When BaAg2Ga2 (I4/mmm) is calculated with r2SCAN meta-GGA, the reflectivity (450 nm) is 56 %, the reflectivity (550 nm) is 58 %, the reflectivity (633 nm) is 65 % and the reflectivity (650 nm) is 66 %.